First-principles data

compound  case  theory  average chemisorption or physisorption energy per adsorbate at 12.8 per nm², negative if bound [eV]  average chemisorption or physisorption energy per adsorbate at 13.7 per nm², negative if bound [eV]  average chemisorption or physisorption energy per adsorbate at 14.6 per nm², negative if bound [eV]  average chemisorption or physisorption energy per adsorbate at 16.4 per nm², negative if bound [eV]
NO on Ir(211)  1.09 nm² of surface per periodic cell  rev-vdW-DF2  -2.00  -1.89  -1.78  -1.60